Calculated properties

1. FeClF (P4_2/mmc, no. 131): r2SCAN+U shifted to the HSE06 gap threshold energy for direct absorption of 1 per micrometer 4.39 eV, calculated absorption onset relative to the band gap 0.05 eV, threshold energy for direct absorption of 10 per micrometer 4.97 eV, α_direct at λ = 589 nm 0.00 per μm, η_max of an ideal 0.5 μm thick solar cell (direct transitions only) 0.0 %
2. Y2Ni3 (Immm): r²SCAN worst-axis resistivity scaling figure of merit ρ0 × λ 17.2 ×10⁻¹⁶ Ω m², spin polarization of the current 9 %